KHI₂ in I4/mcm by vdW-DF-cx → mean atomic volume 33.8 Å³ per atom
Hf₆ZnGa₂ in P6̄2m, Hf_Ga[0] defect, 27-atom cell, μ_i = μ_i(pure element) by PBEsol → E_form 1.47 eV
Cr₅MnSi₂ in P4̄m2, Si_Cr[0] defect (site 2 of 2), 32 atoms/cell by r²SCAN → average outward breathing displacement of the defect's nearest neighbours 0.005 Å, greatest distance moved by any host atom 0.024 Å
GdCo₂B₂, slab model of the (101) surface, slab thickness of about 10 Å by BEEF-vdW → net spin moment 1.42 Bohr magnetons per atom
CaAg₂SnS₄ in I4̄2m by optB88-vdW → computed direct gap E_g,dir 1.022 eV
(100)-oriented CoPtNi₂ surface in I4̄m2, 3.6 Å thin film by HSE06 → computed bandgap energy 0.00 eV
Ga₄Al₄NP₇ in Cm, Oᵢ[0] defect, 32-atom cell, μ_i = μ_i(pure element) by r²SCAN → E_form -2.20 eV
Y₈CGe₃Te₄ in R3̄m by rev-vdW-DF2 → computed energy gap between occupied and unoccupied states 0.000 eV